r2SCAN run on rhombohedral AgGa2InSc4 (R-3m), P = 12 GPa finished: relative volume change = -10.85 %